{"compound": "manganese aluminum", "space_group": "P4/mmm", "system": "(101) face, 10.7-Å-thick slab", "method": "HSE06 hybrid DFT", "remark": "doubtful", "work function [eV]": 4.64}